Crystal	Symmetry	System	Functional	Remark	Result
(100) CaRhSb2 surface	P4/nmm, no. 129	10.8 Å thick	vdW-DF3-opt1	doubtful	electronic density of states near the Fermi level (within about 0.2 eV) 0.501 states/eV per atom
(100) CoPd2 surface	C2/m, no. 12	9.7 Å thick	HSE	-	electronic density of states near the Fermi level (within about 0.2 eV) 0.290 states/eV per atom; spin polarisation of the electronic states near the Fermi level -22.17 %; maximum local spin moment 2.500 Bohr magnetons
HfGaAl	P4/nmm	(001) surface, 20.9 Å film	LDA	-	electronic density of states near the Fermi level (within about 0.2 eV) 0.495 states/eV per atom
SrPd2P4	-	thin film exposing the (100) face, slab thickness of about 10 Å, indexed in the ordered cell, P atoms nearest the surface replaced with As	HSE	-	electronic density of states near the Fermi level (within about 0.2 eV) 0.083 states/eV per atom
NbAsSe5	P21/m, no. 11	nanosheet, 2-layer-thick film	rev-vdW-DF2	doubtful	electronic density of states near the Fermi level (within about 0.2 eV) 0.359 states/eV per atom
Sc4AsS3	I4/mmm	(100) surface, 13.1 Å film	GGA-PBEsol	doubtful	electronic density of states near the Fermi level (within about 0.2 eV) 0.555 states/eV per atom
TiNbSb	P4/nmm, no. 129	-	HSE	-	electronic density of states near the Fermi level (within about 0.2 eV) 0.353 states/eV per atom
La4GeSb	-	thin film exposing the (001) face, slab thickness of about 9 Å, indexed in the ordered cell, Sb atoms nearest the surface replaced with Bi	GGA-PBEsol	-	electronic density of states near the Fermi level (within about 0.2 eV) 1.423 states/eV per atom